Computed values

| crystal | case | functional | remark | result |
|---|---|---|---|---|
| amorphous indium gallium zinc oxide with an atomic ratio of In:Ga:Zn = 1:1:4 | O atom (neighbours Ga at 1.82 Å (which has 4 O), Zn at 1.89 Å (4 O), Zn at 1.94 Å (4 O)), quenched structure 4, no defects | r²SCAN | not checked against measurements; a learned potential made the glass | initial-state O 1s binding-energy shift (relative to its element's mean in the defect-free film) -0.34 eV |
| a-InGaZnO4 cooled at a rate of 270 × 10¹² K/s | O atom (bonded to 1 In and 3 Ga; 2.96 Å from the defect) at interstitial H (charge -1; as H on metal; nearest metals Ga at 1.5 Å, Zn at 2.5 Å, In at 2.6 Å, Zn at 2.9 Å and In at 3.3 Å) | r²SCAN | not checked against measurements; a learned potential made the glass; usually not the lowest form at this charge; without the cell's charged background, about 0.2 eV higher per unit of positive charge; with the core hole its sign may differ | initial-state O 1s binding-energy shift (relative to its element's mean in the defect-free film) 0.20 eV; initial-state O 1s binding-energy shift (relative to the same atom without the defect) -0.25 eV |
| a-InGaO (In:Ga = 3:1) | O atom (bonded to 3 Ga; 3.56 Å from the defect) at interstitial H (charge -1; as H on metal; nearest metals Ga at 1.7 Å, In at 1.7 Å, Ga at 2.6 Å, In at 2.9 Å and In at 3.4 Å) | r²SCAN | not checked against measurements; a learned potential made the glass; usually not the lowest form at this charge; includes a lasting rearrangement of the glass; without the cell's charged background, about 0.2 eV higher per unit of positive charge; with the core hole its sign may differ | initial-state O 1s binding-energy shift (relative to its element's mean in the defect-free film) 0.20 eV; initial-state O 1s binding-energy shift (relative to the same atom without the defect) -0.30 eV |
| amorphous indium gallium zinc oxide with an atomic ratio of In:Ga:Zn = 1:2:1 | O atom (bonded to 1 In, 2 Ga and 1 Zn; 2.84 Å from the defect) at interstitial H (charge -1; as H on metal; nearest metals Zn at 1.8 Å, In at 1.9 Å, Zn at 2.8 Å, Ga at 3.0 Å and Zn at 3.2 Å) | r²SCAN | not checked against measurements; a learned potential made the glass; usually not the lowest form at this charge; includes a lasting rearrangement of the glass; without the cell's charged background, about 0.2 eV higher per unit of positive charge; with the core hole its sign may differ | initial-state O 1s binding-energy shift (relative to its element's mean in the defect-free film) 0.25 eV; initial-state O 1s binding-energy shift (relative to the same atom without the defect) -0.10 eV |
| amorphous indium gallium zinc oxide with an atomic ratio of In:Ga:Zn = 1:3:6 | O atom (bonded to 1 Ga and 3 Zn; 3.23 Å from the defect) at an O vacancy (charge 0; the missing O was bonded to 1 Ga and 3 Zn; nearest metals Ga at 1.6 Å, Zn at 1.6 Å, Zn at 1.9 Å, Zn at 2.5 Å and Zn at 3.3 Å) | r²SCAN | not checked against measurements; a learned potential made the glass; with the core hole its sign may differ | initial-state O 1s binding-energy shift (relative to its element's mean in the defect-free film) 0.36 eV; initial-state O 1s binding-energy shift (relative to the same atom without the defect) -0.19 eV |
| amorphous indium gallium zinc oxide with an atomic ratio of In:Ga:Zn = 5:1:3 | O atom (bonded to 2 In and 2 Zn; to 2 In and 1 Zn without the defect; 3.08 Å from the defect) at interstitial H (charge +1; as a hydroxyl; nearest metals Zn at 2.6 Å, In at 2.8 Å, Zn at 2.8 Å, In at 2.9 Å and Ga at 3.0 Å) | r²SCAN | not checked against measurements; a learned potential made the glass; includes a lasting rearrangement of the glass; without the cell's charged background, about 0.2 eV higher per unit of positive charge; with the core hole its sign may differ | initial-state O 1s binding-energy shift (relative to its element's mean in the defect-free film) 0.18 eV; initial-state O 1s binding-energy shift (relative to the same atom without the defect) 0.47 eV |
| amorphous indium gallium zinc oxide with an atomic ratio of In:Ga:Zn = 2:1:3 | O atom (bonded to 1 In, 1 Ga and 2 Zn; 3.66 Å from the defect) at an O vacancy holding two H (charge 0; as two H on metals; the missing O was bonded to 1 In, 1 Ga and 2 Zn; nearest metals Ga at 1.9 Å, Zn at 2.1 Å, Zn at 2.1 Å, In at 2.4 Å and Zn at 3.3 Å) | r²SCAN | not checked against measurements; a learned potential made the glass; with the core hole its sign may differ | initial-state O 1s binding-energy shift (relative to its element's mean in the defect-free film) -0.12 eV; initial-state O 1s binding-energy shift (relative to the same atom without the defect) -0.09 eV |
| amorphous indium gallium zinc oxide with an atomic ratio of In:Ga:Zn = 10:1:1 | O atom (neighbours In at 2.11 Å (which has 5 O), In at 2.19 Å (6 O), In at 2.24 Å (5 O), In at 2.33 Å (6 O)), quenched structure 1, no defects | r²SCAN | not checked against measurements; a learned potential made the glass | initial-state O 1s binding-energy shift (relative to its element's mean in the defect-free film) 0.12 eV |
| amorphous indium gallium zinc oxide with an atomic ratio of In:Ga:Zn = 4:1:1 | O atom (bonded to 3 In and 1 Zn; 2.84 Å from the defect) at an O vacancy (charge +2; the missing O was bonded to 4 In; nearest metals In at 2.3 Å, In at 2.3 Å, In at 2.5 Å, In at 2.6 Å and Ga at 3.7 Å) | r²SCAN | not checked against measurements; a learned potential made the glass; without the cell's charged background, about 0.2 eV higher per unit of positive charge; with the core hole its sign may differ | initial-state O 1s binding-energy shift (relative to its element's mean in the defect-free film) 0.70 eV; initial-state O 1s binding-energy shift (relative to the same atom without the defect) 0.41 eV |
| amorphous indium gallium zinc oxide with an atomic ratio of In:Ga:Zn = 1:1:2 | O atom (bonded to 2 In and 2 Zn; 2.55 Å from the defect) at an O vacancy holding one H (charge -1; as H on metal; the missing O was bonded to 3 In and 1 Zn; nearest metals Zn at 1.9 Å, In at 2.2 Å, In at 2.6 Å, In at 3.1 Å and Zn at 3.7 Å) | r²SCAN | not checked against measurements; a learned potential made the glass; metals trap two of the electrons, and in HSE06 such forms are almost never as stable as charge +1; includes a lasting rearrangement of the glass; without the cell's charged background, about 0.2 eV higher per unit of positive charge; with the core hole its sign may differ | initial-state O 1s binding-energy shift (relative to its element's mean in the defect-free film) 0.21 eV; initial-state O 1s binding-energy shift (relative to the same atom without the defect) -0.04 eV |
| amorphous indium gallium zinc oxide with an atomic ratio of In:Ga:Zn = 4:2:3 | O atom (bonded to 2 In and 2 Ga; 2.74 Å from the defect) at an O vacancy (charge +2; the missing O was bonded to 1 In, 2 Ga and 1 Zn; nearest metals In at 2.2 Å, Ga at 2.2 Å, Ga at 2.4 Å, Zn at 3.1 Å and Ga at 3.2 Å) | r²SCAN | not checked against measurements; a learned potential made the glass; the structure isn't a minimum in HSE06; without the cell's charged background, about 0.2 eV higher per unit of positive charge; with the core hole its sign may differ | initial-state O 1s binding-energy shift (relative to its element's mean in the defect-free film) 0.80 eV; initial-state O 1s binding-energy shift (relative to the same atom without the defect) 0.24 eV |
| a-GaZnO (Ga:Zn = 2:1) | O atom (bonded to 2 Ga and 1 Zn; 3.05 Å from the defect) at an O vacancy holding two H (charge +2; as one H on metal and a hydroxyl; the missing O was bonded to 3 Ga; nearest metals Ga at 1.6 Å, Ga at 2.0 Å, Ga at 2.3 Å, Zn at 3.1 Å and Ga at 3.2 Å) | r²SCAN | not checked against measurements; a learned potential made the glass; without the cell's charged background, about 0.2 eV higher per unit of positive charge; with the core hole its sign may differ | initial-state O 1s binding-energy shift (relative to its element's mean in the defect-free film) 0.24 eV; initial-state O 1s binding-energy shift (relative to the same atom without the defect) 0.07 eV |
| amorphous indium gallium zinc oxide with an atomic ratio of In:Ga:Zn = 2:1:1 | O atom (bonded to 3 In and 1 Zn; 3.13 Å from the defect) at interstitial H (charge -1; as a hydroxyl; nearest metals Ga at 2.4 Å, Zn at 2.5 Å, In at 2.6 Å, Zn at 2.7 Å and Ga at 3.1 Å) | r²SCAN | not checked against measurements; a learned potential made the glass; metals trap two of the electrons, and in HSE06 such forms are almost never as stable as charge +1; includes a lasting rearrangement of the glass; without the cell's charged background, about 0.2 eV higher per unit of positive charge; with the core hole its sign may differ | initial-state O 1s binding-energy shift (relative to its element's mean in the defect-free film) 0.50 eV; initial-state O 1s binding-energy shift (relative to the same atom without the defect) -0.01 eV |
| amorphous In-Ga oxide (In:Ga = 2:1) | O atom (bonded to 2 In and 1 Ga; 2.92 Å from the defect) at interstitial H (charge -1; as a hydroxyl; nearest metals In at 2.4 Å, In at 2.5 Å, In at 2.6 Å, Ga at 2.8 Å and In at 3.1 Å) | r²SCAN | not checked against measurements; a learned potential made the glass; the structure isn't a minimum in HSE06; it may ionize in a larger cell; metals trap two of the electrons, and in HSE06 such forms are almost never as stable as charge +1; without the cell's charged background, about 0.2 eV higher per unit of positive charge; with the core hole its sign may differ | initial-state O 1s binding-energy shift (relative to its element's mean in the defect-free film) -0.59 eV; initial-state O 1s binding-energy shift (relative to the same atom without the defect) -0.19 eV |
| amorphous indium gallium zinc oxide with an atomic ratio of In:Ga:Zn = 1:3:2 | O atom (bonded to 2 Ga and 1 Zn; 2.61 Å from the defect) at an O vacancy holding two H (charge +2; as one H on metal and a hydroxyl; the missing O was bonded to 1 In, 1 Ga and 2 Zn; nearest metals Ga at 1.7 Å, Zn at 2.1 Å, Zn at 2.3 Å, In at 2.8 Å and Ga at 3.5 Å) | r²SCAN | not checked against measurements; a learned potential made the glass; without the cell's charged background, about 0.2 eV higher per unit of positive charge; with the core hole its sign may differ | initial-state O 1s binding-energy shift (relative to its element's mean in the defect-free film) 0.12 eV; initial-state O 1s binding-energy shift (relative to the same atom without the defect) 0.35 eV |
| amorphous Ga2O3 | O atom (bonded to 3 Ga; 2.82 Å from the defect) (the lower in shift of 2 such) at an O vacancy (charge 0; the missing O was bonded to 3 Ga; nearest metals Ga at 1.4 Å, Ga at 1.6 Å, Ga at 2.1 Å, Ga at 3.0 Å and Ga at 3.4 Å) | r²SCAN | not checked against measurements; a learned potential made the glass; with the core hole its sign may differ | initial-state O 1s binding-energy shift (relative to its element's mean in the defect-free film) -0.19 eV; initial-state O 1s binding-energy shift (relative to the same atom without the defect) -0.09 eV |